fluorite-type SiO$_2$ was studied in non-SCC DFTB (tight binding), where its energy relative to the rutile structure equals 1432 meV/atom.